First-principles data

Formula & Space group & Case & Method & Remark & Result \\
\hline
gaseous PtMe2 & - & name: dimethylplatinum & ωB97M-V without VV10//ωB97X-D3(BJ) & not checked against measurements & average static electronic dipole polarizability 10.1 Å3 \\
pristine Ru(0001) & - & reaction Ta(NMe2)5 → Ta(NMe2)4* + NMe2* (Ta(NMe2)5 = pentakis(dimethylamido)tantalum) at a full inhibitor layer of bis(dimethylamino)dimethylsilane (bound by SiMe2(NMe2)2 → SiC6H17N2* + ½ H2; 1.9 per nm²), A = 1.57 nm², P = 10 Pa & transition-state theory on r2SCAN+rVV10 & not checked against measurements; an unconfirmed saddle; the inhibitors move aside, over an unknown barrier; with estimated vibrations & log10 of the forward prefactor in s⁻¹ at 250 °C, with the adsorbed state as the initial state 9.0; log10 of the first-order rate constant for reaction of the adsorbed species, in s⁻¹, at 250 °C -13.9 \\
MoO$_3$ on the (110) surface of molybdenum & - & - & detailed balance with unit sticking on rev-vdW-DF2 & this method missed its lab check on binding energies; some starts fell apart, so it may be short-lived & log₁₀ of the desorption rate coefficient in s⁻¹ at 200 °C -47.3; log₁₀ of the desorption rate coefficient in s⁻¹ at 300 °C -35.9; log₁₀ of the desorption rate coefficient in s⁻¹ at 400 °C -28.0 \\
β-Si$_3$N$_4$ & - & substitutional Mg on the Si site complexed with substitutional O on the N site, charge +1, spin 1, on the N site with 3 Si at a mean 1.74 Å, about C1 symmetry, nucleus: Si with 4 N at 1.72 to 1.74 Å, 4.11 Å from the atom with the most spin, mean of 2 alike & DD-PBE0 on HSE06 geometries & - & atomic spin population (Voronoi partitioning) 0.000 electrons \\
As(HPO$_4$)(OH)$_2$⁻ (aq) & - & trigonal pyramidal, singlet, ligand bound by 1 phosphoryl O, protonated at phosphoryl O; ligand, in any protonation state: phosphate & B3LYP-D4/C-PCM with 12 explicit outer waters & - & average As–O bond distance for coordinated phosphoryl groups 1.877 Å; As–O(H) bond length (avg.) 1.797 Å; H-bond count with outer waters (solute as donor) 2; number of H-bonds accepted from outer-shell waters 7 \\
NH$_2$⁻ formation from Cu(NH$_2$)$_2$ by gas-phase DEA with loss of neutral Cu(NH$_2$) & - & - & r2SCAN-D4//ωB97X-D3(BJ) & not checked against measurements; the double hybrid and the other functionals disagree & thermodynamic threshold (T = 0 K) 2.59 eV \\
interstitial H in amorphous In-Ga-Zn oxide (In:Ga:Zn = 1:2:1) & - & charge +1, as a hydroxyl whose O is bonded to Ga at 1.94 Å, In at 2.13 Å, with the next O 1.76 Å from H & r²SCAN & a learned potential made the glass; this method's wavenumbers just missed their lab check & calculated harmonic O-H stretch frequency 3460 1/cm; O-H bond length 0.977 Å; Bader charge of H 0.60 e \\
Si(100)-(2×1) with the dangling bond of every dimer atom saturated by one H & - & C atom (in CO; bonded to O, and to 2 Si of the surface) of reacted CO (inserted into a surface Si-Si bond), surface concentration Γ = 0.85 nm⁻² & HSE06 ΔSCF on r2SCAN+rVV10 geometries & not checked against measurements; other products may be lower; less sure, as electrons probably drifted into a level that the hole pulls down & C 1s XPS chemical shift referenced to the C atom bonded to O in the free CO molecule -6.10 eV \\
pair of neutral Be and Cu atoms in vacuum & - & lowest potential curve found, separated-atom asymptote set to zero & scalar-relativistic CCSD(T) & not checked against measurements & interaction energy at a separation of 0.35 Å 655.0 eV; interaction energy at a separation of 0.4 Å 468.7 eV; interaction energy at a separation of 0.45 Å 345.3 eV; interaction energy at a separation of 0.5 Å 258.0 eV; interaction energy at a separation of 0.6 Å 145.4 eV; interaction energy at a separation of 0.7 Å 82.76 eV \\
amorphous In-Ga-Zn-O (In:Ga:Zn = 1:1:4) & - & O atom (bonded to 1 Ga and 3 Zn at 1.87 to 2.16 Å), defect-free quenched configuration #3 & HSE06 on r2SCAN geometries & such values missed their lab check; a learned potential made the glass; the sign means little, as η is near 1 & nuclear quadrupole coupling constant C_Q of ¹⁷O -2.54 MHz \\
interfacial Co at coincident Ru(0001)/TaN(0001) (WC type, Ta-terminated) & - & 1 solute per 1.01 nm², 16:13 surface unit cell match, twist angle 13.9°, TaN strain 2.2% and 2.2% & RPBE & the same calculation in r2SCAN missed its lab check; an idealized interface, with no sites tried inside the TaN; the conductor would break within itself first & Rice-Wang ΔW$_{sep}$ per solute, solute retained on the cleaved TaN surface (< 0 embrittling) -0.06 eV \\
TiAl & P4/mmm, no. 123 & interstitial O atom, energetically preferred site, O with 1 Al and 4 Ti neighbors, referenced to O$_2$ gas & r2SCAN+rVV10 on rescaled r2SCAN geometries & not checked against measurements; run without spin, though r2SCAN would give the crystal moments & heat of solution without zero-point correction -3.78 eV; solution energy including r2SCAN zero-point energy -3.74 eV \\
α-Al$_2$O$_3$ & R$\bar{3}$c, no. 167 & substitutional Fe on the Al site, overall spin moment 5 μB when the defect charge is 0, 4 μB when it is -1 & HSE & such energies were too low in their lab check & vertical emission energy for radiative capture of an electron by the defect in charge state 0 2.77 eV; vertical excitation energy from the defect level to the CBM, initial charge state -1 5.02 eV; vertical emission energy for radiative hole capture at charge state -1 3.09 eV; E$_{opt}$ (vertical), hole photoionization to the valence band from charge 0 5.34 eV \\
excess Ru atom dissolved in fluorosilicate glass (SiOF) at 7% F & - & charge q = +1, average of all cells & r²SCAN & the glass is a bond-switching model & Ru Bader charge, transition-state configuration of migration 0.81 e; net spin moment at the migration saddle point 3 μ_B; distance between Ru and the closest neighboring atom in the activated state of migration 2.28 Å; network deformation energy of the glass in the activated state of the diffusion hop 0.51 eV \\
4H-SiC & - & substitutional Cl on the C site complexed with a C-site vacancy, hh configuration (hexagonal C site + hexagonal C site), total magnetic moment 1 μB for q = 0 and 0 μB for q = -1 & HSE & - & charge-state transition level (0/-) referenced to the VBM 2.82 eV; charge-state transition level (0/-) under the CBM 0.32 eV \\
reaction Rh(Cp)* → Rh(cyclo[CCHCHCHCH])* + H* on Al/Rh-terminated RhAl(110) & - & - & harmonic transition-state theory on optB88-vdW//rev-vdW-DF2 & the same calculation in rev-vdW-DF2 missed its lab check on barriers & base-10 logarithm of the forward reaction rate constant in s⁻¹ at 200 °C -1.7; base-10 logarithm of the forward reaction rate constant in s⁻¹ at 300 °C 0.8; base-10 logarithm of the forward reaction rate constant in s⁻¹ at 400 °C 2.5; log10 k$_b$ (s⁻¹ per site, unit coverages) at 300 °C 7.6 \\
H2O impurity (one molecule, intact or as two OH) in amorphous 4:2:3 In-Ga-Zn oxide & - & at a site beside a void where it rests at charge 0 as two hydroxyls, with O bonded to In at 2.19 Å, In at 2.19 Å, Ga at 2.29 Å, and O bonded to In at 2.13 Å, In at 2.16 Å & HSE06 (relaxed in HSE06) & a learned potential made the glass; not checked against measurements, and a related check on crystals missed; one site in one model & energy change on splitting the molecule into two hydroxyl groups -0.22 eV \\
the aqueous equilibrium [Si(OH)4] + C2H6O2 ⇌ [Si(C2H5O2)(OH)3] + H2O & - & ligand, in any protonation state: ethylene glycol & ωB97M-V/SMD//B3LYP-D4 with 12 explicit outer waters & not checked against measurements, and ωB97M-V/SMD's mean absolute error on binding constants is 1.8 log units & log K at 25 °C -1.7; ΔG° of reaction at 25 °C 9.6 kJ mol⁻¹ \\
CHOH* → CH* + OH* on the Mo/N-terminated β-Mo$_2$N(001) surface & - & - & harmonic transition-state theory on rev-vdW-DF2 & this method missed its lab check on barriers; the program warned about an electronic state; the saddle has no imaginary mode on a rigid slab & base-10 logarithm of the forward reaction rate constant in s⁻¹ at 200 °C 11.2; base-10 logarithm of the forward reaction rate constant in s⁻¹ at 300 °C 11.5; base-10 logarithm of the forward reaction rate constant in s⁻¹ at 400 °C 11.7 \\
diamond-cubic Ge & Fd-3m & Co on Ge's site, net spin 0 μB at charge +1 and 1 μB at charge 0 & DD-r2SCAN & may be a broken-symmetry spin state; one charge would lose its carrier to a band; this level is far from its measurements; such barriers missed their lab check, and real ones can be far lower & classical thermal barrier for hole capture from the 1D configuration-coordinate model, starting charge state 0 0.67 eV; activation barrier for capture of a hole at charge 0, Marcus model 0.71 eV \\
aqueous complexation reaction [ZrF(H$_2$O)$_7$]³⁺ + F⁻ = [ZrF$_2$(H$_2$O)$_6$]²⁺ + H$_2$O & - & - & PBE0-D3(BJ)/SMD//B3LYP-D4 with no outer waters & the same calculation in ωB97M-V/SMD missed its lab check; the method's mean absolute error on like measurements is 8.8 log units & log10 of the association constant at 25 °C 27.3 \\
a-HfO$_2$ with 6.7 OH groups per nm² after chemisorption of Ru(DMBD)(CO)$_3$ as Ru(DMBD)(CO)$_2$* with loss of CO & - & reaction Ru(dmbd)(CO)2* + H2 → RuH(CO)2(dmbd·H)* (and then RuC8H12O2 leaves to the gas), A = 1.19 nm² per cell & optB88-vdW//r2SCAN+rVV10 & not checked against measurements; one patch of a glass that a learned potential made; the precursor's own reaction is doubtful & reaction energy to the adsorbed products relative to the separated reactants (annealed surface) -0.39 eV; annealed-surface reaction energy, separated reactants to separated products 0.63 eV; desorption energy of the gaseous by-product 1.02 eV \\
amorphous Ga-Zn-O with Ga:Zn = 5:1 & - & O atom (bonded to 3 Ga at 1.79 to 2.22 Å), defect-free quenched configuration #1 & LAK on r2SCAN geometries & such values missed their lab check; a learned potential made the glass & nuclear quadrupole coupling constant C_Q of ¹⁷O -5.06 MHz \\
Ni(PF3)4 adsorbed on bare Cu(111) & - & coverage 1.14 per nm², intact & r2SCAN+rVV10 & at best metastable, as a reacted form is lower in r2SCAN+rVV10 & Bader net charge on the adsorbed molecule or its fragments -0.12 e; ΔΦ$_{ads}$ -0.34 eV \\
Zr-doped o-HfO$_2$ (Pca2₁) at 50% of the cation sites, with the dopants layered in successive adjacent cation planes perpendicular to b & - & homogeneous switching via polar/spacer layer exchange, stress-free Hf$_{16}$Zr$_{16}$O$_{64}$ cell & DFT-LDA & not checked against measurements; another path to the same state is lower & polarization reversal barrier 145.2 meV per formula unit \\
amorphous In-Ga-Zn-O (In:Ga:Zn = 2:1:1) & - & O atom (neighbours Ga at 1.94 Å (which has 5 O), Zn at 2.00 Å (5 O), In at 2.10 Å (5 O)), defect-free quenched configuration #1 & r²SCAN & not checked against measurements; a learned potential made the glass & O 1s binding energy shift in the initial-state approximation, relative to the O mean in the pristine film 0.24 eV \\
BN & F$\bar{4}$3m, no. 216 & intrinsic stacking fault (ISF) on (111), electron concentration 2×10²⁰ cm⁻³ & LDA on r2SCAN geometries & not checked against measurements & planar fault energy 200 mJ/m² \\
bare (100) face of MgO & - & C atom (in C5H7O2; bonded to O and 2 C; one of 2 alike) of reacted acetylacetone (enol) (split into C5H7O2 (on Mg) and H (on O)), surface concentration Γ = 0.71 nm⁻² & r2SCAN ΔSCF on r2SCAN+rVV10 geometries & not checked against measurements; other products may be lower; less sure, as electrons probably drifted into a level that the hole pulls down & C 1s core-level binding energy shift ΔE$_B$ referenced to C bonded to O and 2 C in the free Hacac molecule (1.31, 1.38 and 1.49 Å from its heavy neighbors) -1.72 eV; final-state (screening) part of the C 1s shift (relative to C bonded to O and 2 C in gaseous Hacac, 1.31, 1.38 and 1.49 Å from its heavy neighbours) -0.94 eV \\
1T-HfS$_2$ & P$\bar{3}$m1, no. 164 & substitutional Zn on the Hf site & DD-RSH-CAM & a further charge may be stable & upper limit of the stable charge-state range 0.00 e; minimum stable charge state -2 e \\
bond scission of adsorbed AlHCl that gives AlH* and Cl* on iridium (111) & - & - & harmonic transition-state theory on r2SCAN+rVV10//rev-vdW-DF2 & the same calculation in rev-vdW-DF2 missed its lab check on barriers; the barrier may be far too high, as the path may not begin at the reactant's lowest pose & log10 k$_b$ (s⁻¹ per site, unit coverages) at 300 °C 9.7 \\
EtOH adsorbed on Si0.5Ge0.5(100), with OH on each dimer's Si and H on its Ge, on alternate sides of the row & - & undissociated, 0.82 molecules/nm² & r2SCAN+rVV10 & one random arrangement of the alloy & shortest H···O hydrogen-bond distance (surface O-H donor) 1.73 Å; largest change in d(O–H) from the free to the adsorbed molecule 0.010 Å \\
otherwise unpassivated GaN(10$\bar{1}$0) surface & - & reaction C2H5* → H* + C2H4(g) (β-hydride elimination; the group's β H atom goes to a surface Ga atom that is two bonds from its site) at two bonded surface atoms (Ga-C2H5 and N-H), A = 1.32 nm² per surface cell & r2SCAN+rVV10 & - & bond distance of the new H-Ga bond in the product state 1.55 Å \\